Simulation summary

Sr19In13 (P4/m) by DFT-r2SCAN (remark: the magnetic order is undecided) → highest magnetic moment on any atom 0.27 Bohr magnetons, magnetization 0.01 T, modulus of the electron spin polarization P(EF) 28 %, energy by which FM order is favored over the best competing order 0.0 meV per magnetic atom
SrNi2Ge2 (I4/mmm), (102) surface, no spin by DFT-PBEsol → surface formation energy 1.11 J/m^2
calcium-ferrite-type CaCo2O4 by r²SCAN+U → net magnetization 0.00 μB/atom
Ta2WCo3Ga2As (C222) by DFT-r2SCAN → volumetric mass density 11.56 g/cc, energy above the convex hull of competing phases 74 meV/atom, E_coh per atom 5.47 eV per atom